Calculated properties

trigonal ordered TlGaSe<sub>1.5</sub>Te<sub>0.5</sub> [P3m1], uniaxial [11-20] strain of -2.4% | PBE+D3(BJ) | avg. transverse strain ε<sub>T</sub>: 0.671 %